Within r²SCAN, LaNiIn2 (Cmcm, #63) is found to have a density of 7.83 g/cm³, an energy above the lowest-energy combination of other phases of 10 meV atom⁻¹, a cohesive energy of the solid of 3.87 eV/atom and a D(EF) of 0.50 per eV per atom.

In experiments on TiO2 (phase not stated), the density is 4.26 g/cm³ and the cohesive energy is 1913 kJ/mol (enthalpy of atomisation at 298.15 K). Within r²SCAN, TiO2 (Fd-3m) is found to have a density of 3.63 g/cm³, an energy above the lowest-energy combination of other phases of 198 meV atom⁻¹ and a cohesive energy of the solid of 6.58 eV/atom.

K2AgAl13Te20 (P1, #1) was studied in r²SCAN+rVV10, where its density equals 4.37 g/cm³ and its cohesive energy of the solid equals 3.47 eV/atom.

Rb2HgF4 (Cmce, #64) was studied in r²SCAN+rVV10, where its density equals 5.31 g/cm³, its energy above the lowest-energy combination of other phases equals 6 meV atom⁻¹ and its cohesive energy of the solid equals 3.26 eV/atom.